| crystal | symmetry | method | remark | formation energy from the elements [eV atom⁻¹] |
|---|---|---|---|---|
| Zn6S3TeSe2 | No. 5 | PET-OMat-S (machine-learned potential) | - | -0.69 |
| K2SnTaO6 | Fm-3m | DFT-HSE06 | - | -1.96 |
| Sr6PbO8 | No. 225 | DFT-PBEsol | - | -2.48 |
| Li3Y2ScS3Te3 | No. 157 | PET-MAD-S 1.6 (machine-learned potential) | - | -1.78 |
| YNiGa2 | R-3m | DFT-PBEsol | - | -0.62 |
| YScTe | No. 129 | SOGGA | - | -0.98 |
| TiSi2O6 | No. 162 | DFT (LDA) | - | -3.20 |
| PbZnS2 | No. 31 | rVV10 | - | -0.62 |
| MnAs2 | No. 58 | DFT-HSE06 | doubtful | -0.18 |
| In7AlSb8 | F-43m | DFT-HSE06 | - | -0.23 |
| TiGeO4 | No. 113 | DFT-PBEsol | - | -2.39 |
| Zr2SnS5Te | P1 | SOGGA | doubtful: it includes the strain energy of another functional's geometry | -1.02 |
| Pt2GeO6 | No. 12 | rVV10 | - | -0.94 |
| YAlO2S | No. 99 | DFT-PBEsol | - | -2.86 |
| Mg4BiAsN6 | No. 8 | DFT-PBEsol | - | -0.34 |
| Li2MnSnSe4 | I-4 | DFT-r2SCAN | - | -0.98 |
| VIr | No. 63 | AM05 | doubtful: it includes the strain energy of another functional's geometry | -0.50 |
| TaMoCo2 | Pmmm | MACE-MPA-0 (machine-learned potential) | - | -0.02 |
| Ba3MgO | No. 221 | LAK | - | -1.13 |
| PtCuAg2 | P4mm | MACE-MPA-0 (machine-learned potential) | - | -0.03 |
| Ti2MoRu | Fm-3m | DFT-HSE06 | doubtful: it includes the strain energy of another functional's geometry | -0.43 |
| CaPdO3 | No. 182 | SCAN+rVV10 | - | -1.78 |
| Ti2TaSb | P4/mmm | DFT (LDA) | - | -0.38 |
| SrCaS2 | No. 166 | DFT (LDA) | - | -2.32 |